First-principles data

Q: What does rev-vdW-DF2 give for the elementary step CH$_3$N(CH)CH$_3$* → N(CH$_3$)$_2$* + CH* on the Al-terminated D0₂₃-ZrAl$_3$(110) slab?
A: The d$_{TS}$(C-N), breaking bond is 2.25 Å, the imaginary frequency of the transition state (magnitude, rigid slab) is 232 cm-1, the net Bader charge on the adsorbate in the activated complex is -1.90 e and the ZPE correction to E$_a$,fwd is -0.09 eV.

Q: What does rev-vdW-DF2 give for splitting of CH$_3$NCH* into CH$_3$N* + CH* on the mixed cobalt/silicon-terminated CoSi$_2$(110) surface?
A: The d$_{TS}$(C-N), breaking bond is 2.08 Å, the imaginary frequency of the transition state (magnitude, rigid slab) is 324 cm-1, the net Bader charge on the adsorbate in the activated complex is -1.98 e and the ZPE correction to E$_a$,fwd is -0.09 eV.